* amorphous SiO2 with 4.1 OH per nm², Ge atom (in GeI2; bonded to 2 I, and to 2 O of the surface) of the adsorbed product of the step O-H* + O-GeI3* → (O)2GeI2* + HI (earlier: GeI4 binds at O-H and loses I as HI), coverage 0.69 per nm²: r²SCAN ΔSCF on r²SCAN+rVV10 geometries (remark: not checked against measurements; one small patch, and a learned potential made the glass; the surface is metastable, as it has a lower form; a 3p hole stands in for the 3d one; the product may have lower forms) Ge 3d5/2 CLS relative to Ge coordinated to 4 I in an isolated GeI4 molecule 0.24 eV, initial-state Ge 3d5/2 chemical shift referenced to Ge bonded to 4 I atoms in the free GeI4 molecule 0.37 eV, final-state relaxation contribution to the Ge 3d5/2 chemical shift from germanium bonded to 4 iodine atoms in the free GeI4 molecule -0.13 eV
* single oxygen vacancy flanked by 2 N that substitute for 2 O, near the interface of amorphous Al2O3 on amorphous InGaZnO4, a-Al2O3 side of interface 1, d = 1.2 Å: TASK (remark: one site in one model; the glass itself may hold the carrier; includes a wider rearrangement of the stack; an unsure charge correction; the same calculation in HSE06 missed its lab check) +4/0 trap level above the valence band edge of amorphous InGaZnO4 0.70 eV
* c-indium oxide, Mo_{In}–Ga_{In} pair, charge +2, spin 1/2, on the In site with 6 O at a mean 2.19 Å and the In site with 6 O at a mean 2.19 Å, about C1 symmetry, nucleus: In with 6 O at 2.12 to 2.29 Å, 3.38 Å from the atom with the most spin: PBEsol on HSE06 geometries (remark: the isotropic part lacks core polarization) ¹¹⁵In isotropic hyperfine constant 390 MHz, anisotropic ¹¹⁵In hyperfine interaction constant b (A∥ = a + 2b) 4.68 MHz
* interstitial Ni inside the layer in free-standing monolayer 1T-PtSe2: HSE06 (remark: the spin is unsure; such sites, shapes and spins missed their lab check) net spin polarization N_↑ − N_↓ in the +1 charge state 3 μB
* hydroxylated α-Al2O3(0001), with 15.3 bridging OH per nm², reaction O-Ta(NtBu)(NEt2)2* + H2O → O-Ta(NtBu)(NEt2)(OH)* + HNEt2 (co-reactant's ligand exchange; following O-H* + Ta(NtBu)(NEt2)3 → O-Ta(NtBu)(NEt2)2* + HNEt2; the grafted Ta is bonded to one O and two OH of the surface), computational cell spanning 1.37 nm^2: RPBE//r²SCAN+rVV10 (remark: not checked against measurements; includes a rearrangement of the surface) binding energy of the reactant to the surface (negative if bound) -0.21 eV
* 2×2 adatom structure of clean Si(111), reaction Si3H8(g) → Si3H7* + H* (dissociative adsorption; Si3H7 goes to the Si rest atom and H to the Si adatom) at an adatom and the nearest rest atom (bare Si and bare Si), 1.54 nm² simulation cell: rev-vdW-DF2//r²SCAN+rVV10 (remark: r2SCAN+rVV10 missed its lab check on barriers; a lower path may exist) ΔE‡ (from the adsorbed state) 0.64 eV, relative energy of the transition state (zero = separated reactants) 0.13 eV, ΔE‡_rev 2.18 eV, overall kinetic barrier (largest cumulative energy climb between any state and a later one) 0.64 eV
* F-43m InSb containing 9.0×10²⁰ cm⁻³ of Te_Sb defects (6.25% of Sb sites), periodically repeated neutral impurity, at the pure host's r2SCAN+rVV10 lattice constants, SOC not included: TASK on r²SCAN geometries (remark: the same calculation in HSE06 missed its lab check) computed Eg(doped) − Eg(undoped), taken between host-like band edges -0.005 eV
* non-crystalline In–Ga–Zn oxide with [In]:[Ga]:[Zn] = 4:1:1, O atom (neighbours In at 2.06 Å (which has 5 O), In at 2.10 Å (6 O), In at 2.15 Å (6 O), In at 2.23 Å (5 O)), quenched, defect-free, sample ID 6, 1 eV broadening applied, energy calibrant: measured ZnO peak: r²SCAN with a full core hole (remark: such values missed their lab check; a learned potential made the glass) O K-edge onset energy (σ = 0.25 Mb) 532.12 eV, center of gravity of the O K-edge absorption from 528 to 548 eV 538.44 eV, location of the 1st of 3 maxima in the O K-edge absorption cross-section 534.3 eV, E_peak (O K-edge XAS, 2nd of 3 peaks) 539.2 eV, energy of the 3rd of 3 peaks in the O K-edge XAS spectrum 546.6 eV
* β-Si3N4(0001) (NH2: 6.0/nm², NH: 6.0/nm²), reaction N-H* + SiH3Me → N-SiH2Me* + H2 (first ligand exchange), computational cell spanning 1.50 nm^2: HSE06-D3(BJ)//r²SCAN+rVV10 (remark: r2SCAN+rVV10 missed its lab check on barriers) intrinsic activation energy (adsorbed state to transition state) 1.43 eV, transition state energy ETS referenced to the non-interacting reactants 1.07 eV, reverse activation barrier Ea,r with respect to the adsorbed products 1.82 eV, overall kinetic barrier (largest E_later − E_earlier over all pairs of states, counting desorption) 1.43 eV
* water attack on the B-N bond of the boron nitride model cluster B(NH2)(OH)-NHB(NH2)2, facilitated by H3PO4, in aqueous solution, extra explicit waters: 3, etchant: 1 M, mechanism: associative: PBE0-D3(BJ)/SMD//B3LYP-D4 (remark: this method missed its lab check; in ωB97M-V/SMD it lies below a neighboring minimum, so is no barrier from that side) G(TS2) − G(separated reactants) for H transfer at 25 °C -15.2 kJ mol⁻¹
* sequential thermal exposure of Ni/Si-terminated NiSi(111) to the amidinate Ni(iPr-amd)2 and then SiH2I2 for NiSi ALD, doses: 10 Pa for 2 s then 100 Pa for 10 s, with 5 s purges, iPr-amd: N,N'-diisopropylacetamidinate: a mean-field microkinetic model on rev-vdW-DF2 (worse than guessing on published processes) (remark: this model missed its lab check; growth from the precursor alone may be false; the precursor already loosens a ligand as it lands; the model has no sink for the precursor's carbon, so any that stays limits growth; some by-products' volatility is assumed; no growth of NiSi, with solid C favoured; that may be false, as this functional puts deposition too far uphill; not yet steady) net Si gain per ALD cycle at a substrate temperature of 200 °C 0.0050 atoms/nm²
* non-crystalline In–Ga–Zn oxide with [In]:[Ga]:[Zn] = 2:3:1, In atom (bonded to 6 O; 3.99 Å from the defect) at an O vacancy with one H 2.1 Å away (charge -1; as H on metal; the missing O was bonded to 1 In and 2 Ga; the metals nearest to the vacant site are Ga at 1.6 Å, Ga at 1.6 Å, In at 2.3 Å, Ga at 3.5 Å and Ga at 3.8 Å): r2SCAN (remark: not checked against measurements; a learned potential made the glass; metals trap two of the electrons, and in HSE06 such forms are almost never as stable as charge +1; without the cell's charged background, about 0.2 eV higher per unit of positive charge; with the core hole its sign may differ) initial-state In 1s core-level binding energy shift relative to the In average in the defect-free film 0.14 eV, initial-state contribution to the In 1s binding energy shift, referenced to the same atom with no defect present 0.06 eV
* gas-phase ligand-exchange reaction NbBr5 + SiH2Cl2 → NbHBr4 + SiHBrCl2: transition-state theory with Eckart tunneling on ωB97M-V//ωB97X-D3(BJ) (remark: not checked against measurements) log₁₀[k∞(100 °C)/(cm³ molec⁻¹ s⁻¹)] -24.3, log₁₀[k∞(200 °C)/(cm³ molec⁻¹ s⁻¹)] -22.5, log₁₀[k∞(300 °C)/(cm³ molec⁻¹ s⁻¹)] -21.2, log₁₀[k∞(400 °C)/(cm³ molec⁻¹ s⁻¹)] -20.3
* non-crystalline In–Ga–Zn oxide with [In]:[Ga]:[Zn] = 1:4:1, O atom (bonded to 2 Ga and 2 Zn; 3.37 Å from the defect) at interstitial H (charge +1; as a hydroxyl; nearest metals Ga at 2.4 Å, Ga at 2.4 Å, Ga at 2.7 Å, In at 3.1 Å and Ga at 3.1 Å): r2SCAN (remark: such values missed their lab check; a learned potential made the glass) ¹⁷O quadrupole coupling constant (C_Q) 4.94 MHz, η (EFG) 0.07
* amorphous Ga-Zn oxide (Ga:Zn = 1:5), Zn atom (bonded to 3 O and 1 H; to 4 O without the defect; 1.74 Å from the defect) at an O vacancy holding two H (charge +2; as one H on metal and a hydroxyl; the missing O was bonded to 4 Zn; nearest metals Zn at 1.9 Å, Zn at 2.0 Å, Zn at 2.4 Å, Zn at 2.7 Å and Zn at 3.5 Å): r2SCAN (remark: such values missed their lab check; a learned potential made the glass) C_Q(⁶⁷Zn) 21.8 MHz, η (EFG) 0.64
* 4H-silicon carbide, Sc_{Si}–O_{C} pair, C_h–Si_k site pair, total magnetization 0 μ_B (q = +1) and 1 μ_B (q = 0): r2SCAN (remark: from an extrapolated curve; such values missed their lab check) lattice relaxation energy in charge state 0, starting from the relaxed structure of charge state +1 0.83 eV, Huang–Rhys S of the final charge state 0 after a vertical transition at the geometry of charge state +1 20
* Sn on Zn's site near the interface of amorphous Al2O3 on amorphous InGaZn4O7, 2.7 Å into the amorphous InGaZn4O7 from interface 2, at a site bonded to 4 O: HSE06 (remark: one site in one model; this method missed its lab check) one third of the trace of the 119Sn hyperfine tensor A, atom with the most spin, charge state +1 -5621.9 MHz
* TS1 structure on the aqueous-phase pathway for Ti–O scission of Ti(OH)3-OTi(OH)3 (a molecular model of TiO2) by the HF2⁻ anion, 4 further explicit waters, etchant at 1 mol/L, a path on which the metal first binds the new group; at this point: Ti-F forms: ωB97M-V/SMD//B3LYP-D4 WBI of the Ti–O bond to the leaving group 0.94, partial charge on the central Ti from IAO population analysis 1.50 e, leaving O atom charge (IAO) -0.74 e, Wiberg bond index of the forming Ti–F bond 0.08
* diamond-cubic germanium [No. 227], F_{i}–Vac_{Ge} pair, total magnetic moment 2 μB for q = -1 and 1 μB for q = -2: HSE06 (remark: the spin is unsure; a lower electronic state was found; such values missed their lab check) lattice relaxation energy in charge state -1, starting from the relaxed structure of charge state -2 0.15 eV, Huang–Rhys S of the final charge state -1 after a vertical transition at the geometry of charge state -2 15, effective harmonic phonon energy of the q = -1 potential energy curve in the -1/-2 configuration coordinate diagram 10 meV, effective harmonic phonon energy of the q = -2 potential energy curve in the -1/-2 configuration coordinate diagram 11 meV, spectral width of the emission at T = 0 K (h⁺ capture, initial q = -2) 0.08 eV
* OH-covered β-Ga2O3(010) (terminal hydroxyl density 5.8 nm⁻², bridging hydroxyl density 5.8 nm⁻²), O atom (in HO2; bonded to H and O) of the adsorbed product of the step OH* + H2O2 → OOH* + H2O, θ = 0.73 nm⁻²: r²SCAN ΔSCF on r²SCAN+rVV10 geometries (remark: its lab check passed, but had no case like this; the product may have lower forms) O 1s core-level shift excluding final-state screening, relative to the same line of the substrate 1.83 eV
* HBr* → Br* + H* on Si-terminated Mo3Si(110) with 7.4 Br/nm² preadsorbed, periodic surface cell of 1.35 square nanometres: RPBE//rev-vdW-DF2 (remark: not checked against measurements) reaction energy E_rxn, non-interacting separate adsorbates 0.51 eV
* zirconium silicate (ZrSiO4) [No. 141], H_{i}–Vac_{Zr} pair, net charge -1 e: r2SCAN net Bader charge of one oxygen atom located 2.8 Å from the centre of the defect -1.42 e, net Bader charge of one oxygen atom located 2.9 Å from the centre of the defect -0.85 e, net Bader charge of one silicon atom located 3.0 Å from the centre of the defect 3.19 e, net Bader charge of one zirconium atom located 3.3 Å from the centre of the defect 2.75 e, net Bader charge of one silicon atom located 3.3 Å from the centre of the defect 3.18 e, net Bader charge of one oxygen atom located 3.5 Å from the centre of the defect -1.49 e
* hydroxylated h-La2O3(0001) with 10.0 OH/nm², reaction O-H* + InMe3 → O-InMe2* + CH4 (first ligand exchange), 1.20 nm² simulation cell: r²SCAN+rVV10 (remark: this method missed its lab check on barriers; other bonds change too) Eb,rev referenced to the adsorbed products 1.30 eV
* MoSSe/MoSSe bilayer whose lower layer has its Se side up and upper layer its Se side down (S-Mo-Se then Se-Mo-S from the bottom), sliding from AbA BcB to AbA CaC, P = 2 GPa along the layer normal, ABC notation starting at the bottom, uppercase for anion sites: optB86b-vdW (remark: not checked against measurements; sensitive to the choice of valence shells) Frenkel-Kontorova shear soliton energy 1.191 eV/nm, energy per unit length of a tensile strain soliton (FK model) 1.911 eV/nm, tensile DW width (FK model) 4.80 nm